PBEsol+DMFT predicts that InAuPd₄ (C2/m, monoclinic) has a theoretical band gap of 0.0 eV.